DFT (LDA) run on BiSb3Te6 in Cm, two-dimensional crystal, 1-layer finished: VBM depth below vacuum = 5.25 eV
DFT (LDA) run on Ta3B2 (tantalum boride) in P4/mbm, (100) facet, 12.4 Å thin film finished: work function Φ = 4.41 eV